Calculated properties

compound & space group & functional & Fermi-level density of states [per eV per atom] \\
\hline
ScZnAl$_{2}$ & Cmcm & r²SCAN & 0.28 \\
BaAg$_{2}$GaSn & P4/nmm & r²SCAN & 0.54 \\
Ta$_{4}$GeC$_{2}$Sb & P-6m2 & r²SCAN & 0.42 \\
FeCo$_{3}$ & Pm-3m & r²SCAN & 0.54 \\
CoNi & P4/nmm & r²SCAN & 0.83 \\
Y$_{4}$PdAl$_{12}$ & Im-3m & r²SCAN & 0.25 \\
BaRh$_{2}$Sn$_{3}$ & Cmcm & r²SCAN & 0.38 \\
LaSc2Zn & P4/mmm & r²SCAN & 0.67 \\
Fe$_{6}$Rh$_{3}$N & R-3m & r²SCAN & 0.68 \\
CrCoNi$_{2}$ & I-4m2 & r²SCAN & 0.97 \\
NbNi4As2 & P42/mnm & r²SCAN & 0.74 \\
MgFe$_{2}$ & P6$_{3}$/mmc & r²SCAN & 0.42 \\
Y2Cu3Si & Fmmm & r²SCAN & 0.65 \\
Ni3Zn2Al2 & R-3m & r²SCAN & 0.29 \\
CaMn$_{3}$V$_{4}$O$_{12}$ & C2/m & r²SCAN+U & 0.049 \\
CsTl4Sb2 & Cmmm & r²SCAN+rVV10 & 0.31 \\